Simulation summary

SrCrF6 [R-3m]
functional: HSE
remark: doubtful: the run may have ended in a false, metastable or unconverged electronic or spin state
computed bandgap energy: 0.0 eV

ordered Mg₀.₆Hg₀.₄Se [No. 119]
functional: HSE
computed bandgap energy: 1.4 eV

Cd4SnS4Se [R3m], (11-20) surface, 7.8 Å film
functional: TASK
computed bandgap energy: 1.4 eV

VW8 [I4/mmm], (100) surface, 9.4 Å film
functional: HSE
computed bandgap energy: 0.0 eV

(112̄0)-oriented Zn₄CdS₂Se₃ surface [No. 160], 4.0 Å slab
functional: mBEEF
computed bandgap energy: 2.9 eV

Sc₅GeSe₃S₂ [No. 8]
functional: HSE12s
computed bandgap energy: 0.0 eV

MgHgZn2Se4 [I-42m]
functional: evGW0@r2SCAN
computed bandgap energy: 2.1 eV

Fe4Pt [I4/m], (110) surface, 4.6 Å film
functional: HSE
computed bandgap energy: 0.0 eV

FeCo3Si2 [C2/m]
functional: PBEsol+DMFT
computed bandgap energy: 0.0 eV

(101)-oriented MnZr₄ surface [No. 87], 8.9 Å slab
functional: HSE
computed bandgap energy: 0.0 eV

(101̄0)-oriented BiCuYb surface [No. 186], 11.9 Å slab
functional: r²SCAN
computed bandgap energy: 0.0 eV

Sb₂Se₃ [No. 14], sheet, number of layers: 1
functional: HSE06+D3(BJ)
computed bandgap energy: 2.0 eV
measured: bulk Sb2Se3 (orthorhombic, Pnma): band gap 1.2 eV (0 K, approximate)

(010)-oriented CaRbBrI₂ surface [No. 11], 6.9 Å slab
functional: PBEsol+D3(BJ)
computed bandgap energy: 3.3 eV

(001)-oriented SnTiS₄ surface [No. 14], 9.1 Å slab
functional: HISS
computed bandgap energy: 1.1 eV

Hf5TaFe4 [P4/mmm], (101) surface, 9.2 Å film
functional: HSE
computed bandgap energy: 0.0 eV

PtZrGe [No. 62]
functional: r²SCAN
computed bandgap energy: 0.0 eV